Crystal  System  Functional  Remark  Result
HF + Zn(OH)(OIn(OH)2(H2O))(H2O)2 → In(OH)3(H2O) + ZnF(OH)(H2O)2 in aqueous solution  undissociated molecules at 1 mol/L in pure water, no explicit solvent  LC-ωPBE-D3(BJ)/SMD//B3LYP-D4  checked against only a few measurements; the continuum hydrates HF too weakly  Gibbs energy of reaction at 25 °C 6.2 kJ/mol
gaseous AsOF3⁻  doublet, anion of: trifluorooxoarsenic  ωB97X-D3(BJ)  -  As-O distance 1.629 Å; shortest As-F distance (center to ligand) 1.758 Å; longest As-F distance (center to ligand) 1.858 Å; smallest F-As-F angle 89 degrees; largest F-As-F angle 145 degrees; smallest F-As-O angle 107 degrees
gaseous SnH3  name: tin trihydride  ωB97M-V without VV10//ωB97X-D3(BJ)  not checked against measurements  mean static electronic polarizability 6.97 Å³
monoclinic gallium oxide  carbon at an interstitial site (C_i), net spin 1 μB at charge +3 and 0 μB at charge +2, in a metastable form at charge +2  r²SCAN  one charge is never the lowest (negative U); such values missed their lab check  relaxation energy (charge +3, from the geometry of charge +2) 1.89 eV